DFT results

- methyl-terminated amorphous SiO2 with residual OH (2.8 Si-CH3 and 1.4 OH per nm²), a model of SiOCH, methylsilane adsorbed, supercell area of 1.45 nm²: r2SCAN+rVV10 (remark: one patch of a glass that a learned potential made; the slab may have a lower form) change in the cell's dipole moment on adsorption (positive if its positive end points outward) -0.09 e Å, shift in the adsorption energy due to zero-point vibrations 0.03 eV, harmonic-limit adsorption entropy at 250 °C, 1 bar -128 J/(mol K)
- β-Si3N4(0001) with 6.0 OH/nm² and 6.0 NH/nm², aniline adsorbed, supercell area of 1.50 nm²: r2SCAN+rVV10 (remark: the slab has a lower form) change in the cell's dipole moment on adsorption (positive if its positive end points outward) 0.13 e Å, shift in the adsorption energy due to zero-point vibrations 0.04 eV, harmonic-limit adsorption entropy at 250 °C, 1 bar -171 J/(mol K)